Simulation summary

MgO2H2(0001) deposited on Ge(111) by r²SCAN+rVV10 => separation work 0.220 J/m^2, shortest nearest-neighbor distance across the interface 2.47 angstrom, interface dipole -0.556 eV
NaCl(100) deposited on InGaO3(0001) by r²SCAN+rVV10 => separation work 0.359 J/m^2, shortest nearest-neighbor distance across the interface 2.28 angstrom, interface dipole -0.521 eV